Al₃Y₂LaO₉ in P3̄m1, No. 164; PBE; formation enthalpy -3.24 eV atom⁻¹
PtPdSbI (112̄0) surface in P3m1, No. 156, film 4.2 angstroms in thickness; r2SCAN+SOC; workfunction 4.54 eV